{"compound": "ZnO (hexagonal, P63mc) with 2.78% Tl occupancy on the Zn site (1.2×10²¹ cm⁻³)", "system": "periodic array of neutral dopants, at the undoped r2SCAN lattice, no spin-orbit coupling", "method": "TASK on r²SCAN geometries", "remark": "not checked against measurements; its carriers are neither clearly free nor bound", "mean energy of the minority-spin Tl s level in the conduction band (above the valence band edge) [eV]": 2.32, "bottom of the minority-spin Tl s level in the conduction band (above the valence band edge) [eV]": 2.04, "top of the minority-spin Tl s level in the conduction band (above the valence band edge) [eV]": 2.40, "filling of the minority-spin Tl s level in the conduction band [%]": 0.0, "share on Tl of the minority-spin Tl s level in the conduction band [%]": 33}